Computed values

compound	case	functional	remark	⁶⁹Ga isotropic hyperfine coupling constant [MHz]	smallest-magnitude principal component of the ⁶⁹Ga HFC tensor [MHz]	principal ⁶⁹Ga hyperfine coupling constant of intermediate magnitude [MHz]	⁶⁹Ga hyperfine principal value (largest in magnitude) [MHz]
amorphous Ga-Zn oxide (Ga:Zn = 2:1)	Ga atom (neighbours O at 1.86, 1.91 and 1.92 Å; nearest metal Ga at 2.92 Å; 2.04 Å from the defect) with the most spin in its sphere at an O vacancy holding one H (charge 0; as H on metal; the missing O was bonded to 2 Ga and 1 Zn; nearest metals Ga at 1.8 Å, Ga at 2.0 Å, Zn at 2.4 Å, Ga at 3.6 Å and Ga at 3.6 Å)	HSE06 on r2SCAN geometries	not checked against measurements; a learned potential made the glass; it may ionize in a larger cell; this method's Ga and In couplings were 30 to 70% too small in two measured radicals; the isotropic part lacks core polarization; this form is never the stable one in HSE06	4179	4107	4109	4321
non-crystalline Ga-Zn oxide of metal composition Ga:Zn = 1:1	Ga atom (neighbours O at 1.83, 1.83, 1.86 and 1.86 Å; nearest metal Ga at 3.05 Å; 4.16 Å from the defect) at an O vacancy with one H 3.2 Å away (charge 0; as H on metal; the missing O was bonded to 2 Ga and 1 Zn; the metals nearest to the vacant site are Ga at 1.6 Å, Zn at 1.7 Å, Zn at 2.6 Å, Ga at 3.1 Å and Ga at 3.2 Å)	HSE06 on r2SCAN geometries	not checked against measurements; a learned potential made the glass; this method's Ga and In couplings were 30 to 70% too small in two measured radicals; the isotropic part lacks core polarization; this form is never the stable one in HSE06	30.2	28.3	28.7	33.7